Simulation summary

When Co2Pd3Ni in No. 1 is calculated with DFT-r2SCAN, the net magnetization is 1.0 μB per atom.

We ran MS1 on NiAu2Ag3Pd6In3 in No. 8 and found that its net magnetization is 0.1 μB per atom.

We ran DFT-r2SCAN on FeIr2Pt in No. 119 and found that its net magnetization is 0.9 μB per atom.

When the (100) surface of NaFeP in P4/nmm (11.3 Å film) is calculated with DFT-PBEsol, the net magnetization is 0.2 μB per atom.

We ran DFT-HSE06 on CoAgCu2 in R3m and found that its net magnetization is 0.5 μB per atom.

We ran DFT-r2SCAN on the (11-20) surface of Co6Pd in R-3m (6.3 Å film) and found that its net magnetization is 1.7 μB per atom.

When the (100) facet of Ta2VO6 in No. 136 (slab thickness = 9.5 Å) is calculated with DFT-r2SCAN (remark: not the ground state), the net magnetization is 0.3 μB per atom.

When HfTaV in No. 156 is calculated with vdW-DF2, the net magnetization is 0.1 μB per atom.

When the (110) facet of Hf2Zr2VN5 in No. 12 (slab thickness = 11.9 Å) is calculated with HISS, the net magnetization is 0.2 μB per atom.

When the (001) facet of nickel tungsten oxide in No. 14 (slab thickness = 10.0 Å) is calculated with DFT-HSE06, the net magnetization is 0.3 μB per atom.

We ran DFT-PBEsol on the (110) surface of MnFe2CoNi2 in P4/mmm (5.2 Å film) and found that its net magnetization is 2.1 μB per atom.

When Mn3Fe6Si2Ge in No. 71 is calculated with HSEsol (remark: doubtful: the cell isn't fully relaxed), the net magnetization is 2.2 μB per atom.

We ran DFT-r2SCAN on the (001) facet of CrIrCo2 in No. 63 (slab thickness = 8.0 Å) (remark: doubtful) and found that its net magnetization is 1.0 μB per atom.

When the (10-11) surface of RuCo6 in R-3 (12.4 Å film) is calculated with DFT-PBEsol, the net magnetization is 1.4 μB per atom.

When FeCo4Pd5PtCu in No. 6 is calculated with DFT-PBEsol, the net magnetization is 1.0 μB per atom.

When a film, in (0001) orientation, of NbCo3 (thickness ≈ 14 Å) is calculated with vdW-DF2, the net magnetization is 0.2 μB per atom.